Mo2C (molybdenum carbide) (space group Pbcn, No. 60), Si in solid solution, rich limits from the elemental reference phases or the onset of spontaneous vacancy formation, neglecting secondary compound phases by PBEsol on r2SCAN geometries (remark: not checked against measurements) -> Q_int (equilibrium, Mo-rich, from the most stable site) 3.22 eV, Q_int (equilibrium, C-rich, from the most stable site) 3.52 eV
NbN (space group P-6m2), dissolved Ta, rich limits set by the pure elements or spontaneous vacancies, ignoring other compounds by r2SCAN (remark: not checked against measurements; the whole cell distorts, so it may depend on the cell's size; this route is in doubt) -> Q_int (equilibrium, Nb-rich, from the most stable site) 14.28 eV, Q_int (equilibrium, N-rich, from the most stable site) 16.93 eV